Computed values

Task: estimate the TASK result for L12 PdCu3 (No. 221) (remark: not checked against measurements).
Answer: product of bulk resistivity and electron mean free path, ρ₀λ, for constant mean free path 8.08 ×10⁻¹⁶ Ω m²

Q: What does RPBE//rev-vdW-DF2 give for an adlayer of atomic Mo on Mo/Si-terminated tetragonal MoSi2(110) (A = 1.25 nm²) (remark: not checked against measurements)?
A: The adlayer formation energy per adsorbate at 0.8/nm², with bulk Mo as the reference state is 1.81 eV and the adlayer formation energy per adsorbate at 16.8/nm², with bulk Mo as the reference state is 0.66 eV.

Task: estimate the HSE06 on r2SCAN geometries result for an In atom (bonded to 5 O; 3.81 Å from the defect) at an O vacancy (charge +2; the missing O was bonded to 3 In and 1 Ga; nearest metals In at 2.4 Å, In at 2.6 Å, Ga at 2.7 Å, In at 3.0 Å and Zn at 3.6 Å) in amorphous InGaZnO4 of low density (4.75 g/cm³) (remark: such values missed their lab check, which had only other elements; a learned potential made the glass; the structure isn't a minimum in HSE06; includes a lasting rearrangement of the glass).
Answer: nuclear quadrupole interaction constant C_Q(¹¹⁵In) 392 MHz

Q: What does HSE06 on r2SCAN geometries give for a Ga atom (neighbours O at 1.85, 1.85, 1.86, 1.89 and 2.29 Å; nearest metal Ga at 3.00 Å; 3.01 Å from the defect) at interstitial H (charge 0; as H on metal; nearest metals Ga at 2.0 Å, Ga at 2.4 Å, Ga at 2.9 Å, Ga at 3.0 Å and Ga at 3.0 Å) in amorphous gallium-zinc oxide (5:1 Ga:Zn) (remark: a learned potential made the glass; this form is never the stable one in HSE06)?
A: The atomic s spin population ρs in the PAW sphere is -0.001 electrons, the p component of the local spin magnetization in the PAW sphere is -0.001 electrons and the d spin density integrated over the atom's PAW sphere is 0.001 electrons.

Task: estimate the r2SCAN result for an O atom (neighbours Ga at 1.92 Å (which has 4 O), In at 2.11 Å (5 O), In at 2.25 Å (6 O), In at 2.45 Å (5 O)) in a-InGaZnO (In:Ga:Zn = 2:1:1) (pristine structure from quench run 3) (remark: not checked against measurements; a learned potential made the glass).
Answer: O 1s binding energy shift without final-state effects, relative to the O average in the defect-free film 0.47 eV

Task: estimate the r2SCAN+rVV10 result for an isolated slab with 8 metal-atom layers built from bulk ferroelectric Pca21 ZrO2 in the (111) orientation (c as the polar axis, unpassivated) (remark: not checked against measurements).
Answer: average cation Bader charge in cation layer 7 (counted from the positive polar surface) 2.69 e and average cation Bader charge in cation layer 8 (counted from the positive polar surface) 2.65 e

Task: estimate the DLPNO-CCSD(T)/CBS//B3LYP-D4 plus ωB97M-V/SMD solvation with no outer waters and a literature proton hydration energy result for the aqueous equilibrium [Cd(C3H4N2)(H2O)5]²⁺ ⇌ [Cd(C3H4N2)(OH)(H2O)4]⁺ + H⁺ (ligand, in any protonation state: imidazole) (remark: the same calculation in ωB97M-V/SMD missed its lab check; the method's mean absolute error on like measurements is 4.4 log units).
Answer: ionisation constant pKa at 25 °C 11.3

Q: What does HSE06-D3(BJ)//r2SCAN+rVV10 give for the reaction O-H* + Ti(OiPr)4 → O-Ti(OiPr)3* + iPrOH (first ligand exchange) on mixed OH- and H-terminated Ge(100)-(2×1), one of each on every dimer, OH all on one side of the dimer row (surface supercell of 1.28 nm²) (remark: r2SCAN+rVV10 missed its lab check on barriers; crowded by its periodic images)?
A: The ΔE‡ (from the adsorbed state) is 0.36 eV, the ΔE‡ measured from the infinitely separated reactants is -1.00 eV and the reverse barrier height with respect to the products in their adsorbed state is 0.40 eV.

Q: What does PBEsol give for polar orthorhombic (Pca21) HfO2 with Lu on 12.5% of the cation sites and Ta on 12.5% of the cation sites (stress-free, one quasi-random Hf24Lu4Ta4O64 cell, uniform polarization reversal with oxygen crossing the cation planes, through Pbcm) (remark: the same calculation in r2SCAN+rVV10 missed its lab check; real films switch at far lower fields)?
A: The homogeneous-switching coercive field from the path's steepest slope, forward is 18.5 MV/cm and the intrinsic switching field from the maximum slope of the energy path, backward is 19.2 MV/cm.

Q: What does r2SCAN+rVV10 give for the etch step (*Ge)SiF3 → *GeF + SiF2(g) (SiF2 leaving; once the site has reacted with 2 F2; Ge in place of three of the site's Si neighbours) on Si(100)-(2×1) slab fully F-capped at the dimers, one F per dimer atom (cell area 1.18 nm²)?
A: The r(Ge–F) for the newly formed bond, product is 1.77 Å.

Q: What does transition-state theory on HSE06-D3(BJ)//r2SCAN+rVV10 give for the reaction [C4H4N]* + Hf(NMe2)4 → NMe2* + [C4H4N]Hf(NMe2)3 (Hf(NMe2)4 = tetrakis(dimethylamido)hafnium) at a full inhibitor layer of pyrrole (bound by pyrrole + OH* → C4H4N* + H2O; 3.3 per nm²), less one molecule per cell, on non-crystalline HfO2 with 6.7 surface OH groups per square nanometer (1.19 nm² supercell, gas pressure 10 Pa) (remark: not checked against measurements; from a constrained structure, not a true saddle; one patch of a glass that a learned potential made; the products lie above the transition state; with estimated vibrations)?
A: The log k (base 10, k in s⁻¹) for the surface reaction from the adsorbed state at 250 °C is -2.3.

Task: estimate the r2SCAN result for wurtzite GaN co-doped with Ca (8.33% of cation sites) and Ti (8.33% of cation sites) ((0001) film, +2% epitaxial strain, one Ga40Ca4Ti4N48 SQS supercell, single-domain state) (remark: not checked against measurements).
Answer: stiffness matrix element C11 275 GPa, stiffness matrix element C12 106 GPa, stiffness matrix element C13 95 GPa, stiffness matrix element C33 272 GPa and stiffness matrix element C44 86 GPa

Q: What does r2SCAN-D4//ωB97X-D3(BJ) give for the gas-phase dissociation ZnH(OiPr) → ZnH + OiPr (remark: not checked against measurements)?
A: The energy required to break the bond at T = 0 K is 3.62 eV.

Task: estimate the HSE06 result for migration of the Pt interstitial in hexagonal gallium nitride (path: the lowest for long-range travel within one plane, charge 0) (remark: not checked against measurements).
Answer: migration energy ΔEm 1.15 eV, migration volume (positive if pressure raises the barrier) 0.9 Å^3, dE_m/dε for in-plane biaxial strain, (001) plane (ε > 0 in tension) -50 meV/%, min. dE_m/dε over orientations (uniaxial stress ∥ [100], tensile ε > 0) -61 meV/% and highest change in migration barrier per unit tensile strain over all orientations, uniaxial stress along [100] 71 meV/%

Q: What does r2SCAN+rVV10 give for the reaction Si-Si + H2 → Si-H + H-Si of one molecule with one Si-Si bond in amorphous hydrogenated silicon with 10 at.% hydrogen content (simulated as H12Si108) (at one representative 2.36 Å bond, attacked Si coordinated to 4 Si, leaving Si coordinated to 4 Si at 88°, 102° and 111° to that bond) (remark: this method missed its lab check on reaction energies; a learned potential made the glass; other bonds change too; some cells of the glass have a lower form)?
A: The Gibbs energy of reaction ΔrG (25 °C, all partial pressures 1 bar) is 1.37 eV, the Gibbs energy of reaction ΔrG (400 °C, all partial pressures 1 bar) is 1.86 eV and the Gibbs energy of reaction ΔrG (900 °C, all partial pressures 1 bar) is 2.49 eV.

Task: estimate the PBE0-D3(BJ) result for the gas-phase reaction CoCp(CO)(py) → CoCp(CO) + pyridine (py: pyridine) (remark: this method missed its lab check; a ground state's spin is unsure).
Answer: DH_298 (bond dissociation enthalpy) 59.4 kJ mol⁻¹ and entropy change of the reaction at 298 K and 1 bar 147 J/(mol K)